Calculated properties

Cleavage through a sheet of interstitial B in the (100) plane of TiN (Fm-3m) (2.79 B per nm² or 1 per 4 primitive cells of the plane, neutral cell, cut between atomic planes 2.12 Å apart, with Ti and N outermost on both sides) was studied in PBEsol on rescaled r2SCAN geometries (remark: not checked against measurements; may be of another magnetic state), where its change in work of separation per B solute atom vs. the undoped crystal, without surface relaxation equals -1.44 eV, its maximum traction under rigid separation (estimated at the r2SCAN peak-traction opening) equals 30.4 GPa and its relative change in peak traction compared with the pure crystal, estimated at the r2SCAN peak opening equals -9.5 %.